First-principles data

At the BEEF-vdW level, ZrOsGe (#189) shows an atomic volume of 16.9 Å³ per atom.